First-principles data

VReS4, sheet by DFT (PBEsol) -> VBM depth below vacuum 5.72 eV
Zn2PBr, two-dimensional crystal, +0.75% uniaxial strain along a shortest lattice vector by r2SCAN+D3(BJ) (remark: doubtful) -> VBM depth below vacuum 4.33 eV
PbI2, two-dimensional crystal by rSCAN -> VBM depth below vacuum 6.58 eV
BiSbTe3, two-dimensional crystal, +1% biaxial strain in its plane by DFT (PBEsol) -> VBM depth below vacuum 5.21 eV
In2SeS, two-dimensional crystal by DFT (r2SCAN) (remark: doubtful) -> VBM depth below vacuum 6.35 eV
ScTeCl, two-dimensional crystal, on the lattice of GaTeCl by DFT (r2SCAN) -> VBM depth below vacuum 7.46 eV
CdBr2, sheet by DFT (PBEsol) -> VBM depth below vacuum 7.19 eV
InTe, sheet by HSE06@PBE -> VBM depth below vacuum 5.30 eV
SnS, two-dimensional crystal by DFT (r2SCAN) (remark: doubtful: it relaxed to a cell whose proportions differ from the given one's by over 8%) -> VBM depth below vacuum 4.99 eV
GeS, two-dimensional crystal, on the lattice of SnS by revPBE -> VBM depth below vacuum 5.13 eV
Sc2Se2Te, two-dimensional crystal by BLYP (remark: doubtful) -> VBM depth below vacuum 5.28 eV
CdI2, two-dimensional crystal, +1.5% biaxial strain in its plane by DFT (PBEsol) -> VBM depth below vacuum 6.39 eV
GeSb2Te4, two-dimensional crystal, +0.75% biaxial strain in its plane by MS2 (remark: doubtful) -> VBM depth below vacuum 4.65 eV
As2ScSbSe2Te4, sheet by DFT (PBEsol) (remark: doubtful) -> VBM depth below vacuum 5.29 eV
WSSe, two-dimensional crystal, +1.5% biaxial strain in its plane by hybrid DFT (HSE06) (remark: doubtful) -> VBM depth below vacuum 6.20 eV
Ga2SeS, two-dimensional crystal by hybrid DFT (HSE06) (remark: doubtful) -> VBM depth below vacuum 6.51 eV
Sn2TiS6, two-dimensional crystal by hybrid DFT (HSE06) -> VBM depth below vacuum 7.39 eV
MoTe2, two-dimensional crystal by DFT (PBEsol) -> VBM depth below vacuum 4.94 eV
InAsSTe2, two-dimensional crystal, on the lattice of InSbSTe2 by PW91 (remark: doubtful) -> VBM depth below vacuum 6.15 eV
SbInSe2Te, sheet, on the lattice of SbGaSe2Te by DFT (PBEsol) (remark: doubtful) -> VBM depth below vacuum 4.45 eV
Bi2Se3, two-dimensional crystal by r2SCAN+D3(BJ) -> VBM depth below vacuum 6.20 eV
WMoS4, sheet, +3% uniaxial strain in its plane, at right angles to a shortest lattice vector, other dimensions held by DFT (PBEsol) -> VBM depth below vacuum 5.83 eV
PbSiAs2, sheet by DFT (PBEsol) (remark: doubtful) -> VBM depth below vacuum 3.91 eV
Sb2O3, sheet by DFT (PBEsol) -> VBM depth below vacuum 5.68 eV
WSeTe, two-dimensional crystal, -0.5% biaxial strain in its plane by DFT (PBEsol) (remark: doubtful) -> VBM depth below vacuum 5.32 eV
HfS2, two-dimensional crystal by HSE06@PBE -> VBM depth below vacuum 6.97 eV
HfZrSe4, two-dimensional crystal, +1.5% uniaxial strain along a shortest lattice vector by DFT (PBE) -> VBM depth below vacuum 5.58 eV
MoS2, two-dimensional crystal, -0.8% biaxial strain in its plane by DFT (r2SCAN) -> VBM depth below vacuum 6.16 eV
Ba3SnO4, two-dimensional crystal, +1% uniaxial strain along a shortest lattice vector by LAK (remark: doubtful) -> VBM depth below vacuum 3.71 eV
Bi3AsSe3Te3, two-dimensional crystal by hybrid DFT (HSE06) (remark: doubtful) -> VBM depth below vacuum 5.80 eV
PbBi2Te4, sheet by DFT (PBEsol) -> VBM depth below vacuum 5.40 eV
HfTiS2Se2, two-dimensional crystal by DFT (r2SCAN) -> VBM depth below vacuum 5.85 eV